First-principles data

crystal  case  method  remark  ²H quadrupolar coupling constant (C_Q) [MHz]  EFG asymmetry parameter η
amorphous InGaZnO4 quenched at 3 K/ps  H atom (neighbours In at 2.02 Å (which has 4 O), In at 2.13 Å (5 O), In at 2.21 Å (5 O); nearest O at 2.83 and 2.85 Å) at an O vacancy holding one H (charge +1; as H on metal; the missing O was bonded to 3 In; nearest metals In at 2.1 Å, In at 2.1 Å, In at 2.2 Å, Zn at 2.9 Å and Ga at 3.4 Å)  LAK on r2SCAN geometries  such values missed their lab check, which had only other elements; a learned potential made the glass  -0.029  0.45
amorphous In-Ga oxide (In:Ga = 2:1)  H atom (neighbours In at 1.77 Å (which has 4 O), In at 1.97 Å (5 O); nearest O at 2.50 and 2.76 Å) at an O vacancy holding one H (charge +1; as H on metal; the missing O was bonded to 2 In and 1 Ga; nearest metals In at 1.9 Å, In at 2.1 Å, Ga at 2.6 Å, Ga at 3.1 Å and Ga at 3.3 Å)  r²SCAN  such values missed their lab check, which had only other elements; a learned potential made the glass  0.067  0.32
non-crystalline In–Ga–Zn oxide with [In]:[Ga]:[Zn] = 4:1:1  H atom (neighbours Zn at 1.61 Å (which has 3 O), In at 1.82 Å (4 O); nearest O at 2.25 and 2.49 Å) at interstitial H (charge -1; as H on metal; nearest metals Zn at 1.6 Å, In at 1.8 Å, In at 3.0 Å, Ga at 3.2 Å and In at 3.2 Å)  r²SCAN  such values missed their lab check, which had only other elements; a learned potential made the glass; usually not the lowest form at this charge  0.062  0.62
amorphous GaZnO_x (Ga/Zn = 5/1)  H atom (neighbours Ga at 1.58 Å (which has 3 O), Ga at 2.06 Å (5 O); nearest O at 2.42 and 2.62 Å) at an O vacancy holding one H (charge +1; as H on metal; the missing O was bonded to 3 Ga; nearest metals Ga at 1.8 Å, Ga at 2.0 Å, Ga at 2.0 Å, Zn at 3.2 Å and Ga at 3.4 Å)  LAK on r2SCAN geometries  such values missed their lab check, which had only other elements; a learned potential made the glass; includes a lasting rearrangement of the glass  0.082  0.24